MoSi2 in I4/mmm, freestanding (110) thin film (t = 1.13 nm), 5 atomic layers, with 5.6 N atoms/nm² adsorbed in an ordered layer on the top face, 300 K, current along [1-1-1], by projection on atomic spheres | r²SCAN | share of the ballistic conductance (on the adsorbed N) 3.7 % | share of the ballistic conductance (layer 1 from the top, Mo/Si) 21.5 % | share of the ballistic conductance (layer 2 from the top, Mo/Si) 7.0 % | share of the ballistic conductance (layer 3 from the top, Mo/Si) 7.1 % | share of the ballistic conductance (layer 4 from the top, Mo/Si) 8.1 % | share of the ballistic conductance (layer 5 from the top, Mo/Si) 52.5 %
Ru in P6_3/mmc, freestanding (0001) thin film (t = 2.99 nm), 14 atomic layers, 300 K, current along [11-20], by projection on atomic spheres | r²SCAN | share of the ballistic conductance (layer 1 from the top) 9.3 % | share of the ballistic conductance (layer 2 from the top) 6.2 % | share of the ballistic conductance (layer 3 from the top) 6.8 % | share of the ballistic conductance (layer 4 from the top) 6.7 % | share of the ballistic conductance (layer 5 from the top) 7.1 % | share of the ballistic conductance (layer 6 from the top) 6.7 %
Al3Sc in Pm-3m, freestanding (111) thin film (t = 3.07 nm), 13 atomic layers, with 3.5 H atoms/nm² adsorbed in an ordered layer on the top face, 300 K, current along [10-1], by projection on atomic spheres | r²SCAN | share of the ballistic conductance (on the adsorbed H) 0.1 % | share of the ballistic conductance (layer 1 from the top, Al/Sc) 7.7 % | share of the ballistic conductance (layer 2 from the top, Al/Sc) 7.7 % | share of the ballistic conductance (layer 3 from the top, Al/Sc) 6.2 % | share of the ballistic conductance (layer 4 from the top, Al/Sc) 7.1 % | share of the ballistic conductance (layer 5 from the top, Al/Sc) 8.4 %
NiAl in Pm-3m, freestanding (100) thin film (t = 1.86 nm), 13 atomic layers, both faces Al-terminated, 300 K, current along [010], by projection on atomic spheres | r²SCAN | share of the ballistic conductance (layer 1 from the top, Al) 2.4 % | share of the ballistic conductance (layer 2 from the top, Ni) 14.5 % | share of the ballistic conductance (layer 3 from the top, Al) 1.3 % | share of the ballistic conductance (layer 4 from the top, Ni) 13.5 % | share of the ballistic conductance (layer 5 from the top, Al) 1.4 % | share of the ballistic conductance (layer 6 from the top, Ni) 16.2 %
CoSi2 in Fm-3m, freestanding (111) thin film (t = 3.07 nm), 30 atomic layers, both faces Si-terminated and cut 0.77 Å above the next Co layer, with 8.2 H atoms/nm² adsorbed in an ordered layer on the top face, 300 K, current along [10-1], by projection on atomic spheres | r²SCAN | share of the ballistic conductance (layer 18 from the top, Si) 1.0 % | share of the ballistic conductance (layer 19 from the top, Si) 1.1 % | share of the ballistic conductance (layer 20 from the top, Co) 8.2 % | share of the ballistic conductance (layer 21 from the top, Si) 1.1 % | share of the ballistic conductance (layer 22 from the top, Si) 1.0 % | share of the ballistic conductance (layer 23 from the top, Co) 8.5 %
Cu in Fm-3m, freestanding (111) thin film (t = 0.62 nm), 3 atomic layers, with 9 F atoms/nm² adsorbed in an ordered layer on the top face, 300 K, current along [10-1], by projection on atomic spheres | r²SCAN | share of the ballistic conductance (on the adsorbed F) 4.1 % | share of the ballistic conductance (layer 1 from the top) 30.2 % | share of the ballistic conductance (layer 2 from the top) 32.2 % | share of the ballistic conductance (layer 3 from the top) 33.5 %
Nb in Im-3m, freestanding (100) thin film (t = 1.83 nm), 11 atomic layers, 300 K, current along [001], by projection on atomic spheres | r²SCAN | share of the ballistic conductance (layer 1 from the top) 7.5 % | share of the ballistic conductance (layer 2 from the top) 6.2 % | share of the ballistic conductance (layer 3 from the top) 8.6 % | share of the ballistic conductance (layer 4 from the top) 10.6 % | share of the ballistic conductance (layer 5 from the top) 11.2 % | share of the ballistic conductance (layer 6 from the top) 11.7 %
TaAs in I4_1md, freestanding (112) thin film (t = 1.12 nm), 10 atomic layers, unlike faces with the top one Ta-terminated, 300 K, current along [1-10], by projection on atomic spheres | r²SCAN (remark: magnetic here, unlike the bulk, perhaps spuriously; functionals differ widely on its moments; very sensitive to the Fermi level) | share of the ballistic conductance (layer 1 from the top, Ta) 30.9 % | share of the ballistic conductance (layer 2 from the top, As) 2.7 % | share of the ballistic conductance (layer 3 from the top, Ta) 12.7 % | share of the ballistic conductance (layer 4 from the top, As) 2.0 % | share of the ballistic conductance (layer 5 from the top, Ta) 10.0 % | share of the ballistic conductance (layer 6 from the top, As) 1.9 %
W in Im-3m, free-standing 2.92 nm thick (110) film, 13 atomic layers, 300 K, current along [1-1-1], by projection on atomic spheres | r²SCAN | share of the ballistic conductance (layer 1 from the top) 13.9 % | share of the ballistic conductance (layer 2 from the top) 6.6 % | share of the ballistic conductance (layer 3 from the top) 6.9 % | share of the ballistic conductance (layer 4 from the top) 6.5 % | share of the ballistic conductance (layer 5 from the top) 6.4 % | share of the ballistic conductance (layer 6 from the top) 6.3 %
RuAl in Pm-3m, freestanding (111) thin film (t = 0.43 nm), 5 atomic layers, both faces Al-terminated, 300 K, current along [10-1], by projection on atomic spheres | r²SCAN (remark: magnetic here, unlike the bulk, perhaps spuriously; functionals differ widely on its moments) | share of the ballistic conductance (layer 1 from the top, Al) 4.7 % | share of the ballistic conductance (layer 2 from the top, Ru) 43.8 % | share of the ballistic conductance (layer 3 from the top, Al) 3.0 %
Os in P6_3/mmc, unsupported nanowire of diameter 1.65 nm with its axis along [10-10], made, 72 atoms per repeat, 300 K, current along the wire, by projection on atomic spheres | r²SCAN (remark: the k-mesh may miscount a channel) | share of the ballistic conductance (on the undercoordinated atoms) 60.0 %
MoP in P-6m2, free-standing 1.12 nm thick (10-10) film, 8 atomic layers, unlike faces with the top one P-terminated, with 9.7 Cl atoms/nm² adsorbed in an ordered layer on the top face, 300 K, current along [0001], by projection on atomic spheres | r²SCAN (remark: the adsorbed atoms are so close that they probably repel and overlap) | share of the ballistic conductance (layer 6 from the top, Mo) 13.4 % | share of the ballistic conductance (layer 7 from the top, P) 1.8 % | share of the ballistic conductance (layer 8 from the top, Mo) 27.8 %
Mo in Im-3m, freestanding (111) thin film (t = 0.73 nm), 8 atomic layers, 300 K, current along [10-1], by projection on atomic spheres | r²SCAN | share of the ballistic conductance (layer 1 from the top) 16.5 % | share of the ballistic conductance (layer 2 from the top) 10.8 % | share of the ballistic conductance (layer 3 from the top) 15.2 % | share of the ballistic conductance (layer 4 from the top) 7.6 %
Ta in Im-3m, freestanding (111) thin film (t = 1.15 nm), 12 atomic layers, 300 K, current along [10-1], by projection on atomic spheres | r²SCAN (remark: magnetic here, unlike the bulk, perhaps spuriously; functionals differ widely on its moments) | share of the ballistic conductance (layer 1 from the top) 7.3 % | share of the ballistic conductance (layer 2 from the top) 9.2 % | share of the ballistic conductance (layer 3 from the top) 5.5 % | share of the ballistic conductance (layer 4 from the top) 8.3 % | share of the ballistic conductance (layer 5 from the top) 10.0 % | share of the ballistic conductance (layer 6 from the top) 9.6 %
TaN in P-6m2, unsupported nanowire of diameter 0.61 nm with its axis along [2-1-10], made, 8 atoms per repeat, as Ta4N4, 300 K, current along the wire, by projection on atomic spheres | r²SCAN (remark: magnetic here, unlike the bulk, perhaps spuriously) | share of the ballistic conductance (on the undercoordinated atoms) 98.0 %
PtAl in P2_13, freestanding (100) thin film (t = 2.93 nm), 24 atomic layers, both faces Al/Pt-terminated and cut 0.92 Å above the next Al/Pt layer, 300 K, current along the more conductive in-plane <100> axis, by projection on atomic spheres | r²SCAN | share of the ballistic conductance (layer 13 from the top, Al/Pt) 2.6 % | share of the ballistic conductance (layer 14 from the top, Al/Pt) 3.1 % | share of the ballistic conductance (layer 15 from the top, Al/Pt) 2.8 % | share of the ballistic conductance (layer 16 from the top, Al/Pt) 2.9 % | share of the ballistic conductance (layer 17 from the top, Al/Pt) 3.2 % | share of the ballistic conductance (layer 18 from the top, Al/Pt) 3.6 %
Rh in Fm-3m, freestanding (111) thin film (t = 1.1 nm), 5 atomic layers, with 8 F atoms/nm² adsorbed in an ordered layer on the top face, 300 K, current along [10-1], by projection on atomic spheres | r²SCAN | share of the ballistic conductance (on the adsorbed F) 0.9 % | share of the ballistic conductance (layer 1 from the top) 20.6 % | share of the ballistic conductance (layer 2 from the top) 19.2 % | share of the ballistic conductance (layer 3 from the top) 16.7 % | share of the ballistic conductance (layer 4 from the top) 20.4 % | share of the ballistic conductance (layer 5 from the top) 22.3 %
ZrN in Fm-3m, free-standing 0.66 nm thick (111) film, 5 atomic layers, both faces Zr-terminated, 300 K, current along [10-1], by projection on atomic spheres | r²SCAN (remark: magnetic here, unlike the bulk, perhaps spuriously) | share of the ballistic conductance (layer 1 from the top, Zr) 38.5 % | share of the ballistic conductance (layer 2 from the top, N) 4.7 % | share of the ballistic conductance (layer 3 from the top, Zr) 13.7 %
Ir in Fm-3m, free-standing 1.09 nm thick (110) film, 8 atomic layers, with 9.5 O atoms/nm² adsorbed in an ordered layer on the top face, 300 K, current along [1-10], by projection on atomic spheres | r²SCAN | share of the ballistic conductance (layer 6 from the top) 8.8 % | share of the ballistic conductance (layer 7 from the top) 12.8 % | share of the ballistic conductance (layer 8 from the top) 16.6 %
Al in Fm-3m, freestanding (110) thin film (t = 1.83 nm), 13 atomic layers, 300 K, current along [1-10], by projection on atomic spheres | r²SCAN | share of the ballistic conductance (layer 1 from the top) 8.4 % | share of the ballistic conductance (layer 2 from the top) 7.8 % | share of the ballistic conductance (layer 3 from the top) 7.5 % | share of the ballistic conductance (layer 4 from the top) 7.6 % | share of the ballistic conductance (layer 5 from the top) 7.4 % | share of the ballistic conductance (layer 6 from the top) 7.7 %